First-principles data

When the reaction C2H3O2* + H2O → AcOH + OH* at a full inhibitor layer of acetic acid (bound by AcOH + NH2* → C2H3O2* + NH3; 4.3 per nm²) on amorphous Si3N4, surface groups: 4.3 NH2/nm² + 4.3 NH/nm² (1.16 nm² cell) is calculated with optB88-vdW//r2SCAN+rVV10 (remark: r2SCAN+rVV10 missed its lab check on layers' densities and losses; its edge-sharing tetrahedra may be unusually reactive; one patch of a glass that a learned potential made; the saddle covers only part of the step; the slab has a lower form; the top comes before the co-reactant splits), the activation energy Ea referenced to the adsorbed state is 0.91 eV and the ETS relative to the separated reactants is 0.28 eV.
We ran ωB97X-D3(BJ) on the transition state for SiCl(CH3)3 + SiF(OH)(OSiH3)2 → Si(CH3)3(OSiF(OSiH3)2) + HCl in the gas phase (singlet path; second reactant: a molecular model of a silanol beside a fluoride; surface modeled: silica) and found that its forming H–Cl bond length is 1.99 Å and its Mayer bond index for the forming H-Cl bond is 0.17.
We ran r2SCAN+rVV10 on a Rh self-adatom on Rh(111) with 25 at.% Ag in the outermost layer (remark: not checked against measurements; functionals disagree on its spin; the slab's magnetism may be an artefact; the added element's arrangement is assumed) and found that its hopping barrier along the easiest diffusion direction is 0.847 eV and its barrier for replacement of a surface-layer atom by the adatom (exchange process) is 1.337 eV.
When a Zn atom (bonded to 4 O; 3.80 Å from the defect) at interstitial H (charge +1; as a hydroxyl; nearest metals Ga at 2.4 Å, In at 2.6 Å, In at 2.8 Å, Zn at 2.9 Å and Ga at 3.1 Å) in amorphous InGaZnO4 quenched at 270 K/ps is calculated with LAK on r2SCAN geometries (remark: such values missed their lab check; a learned potential made the glass), the ⁶⁷Zn quadrupolar coupling constant C_Q is 25.6 MHz.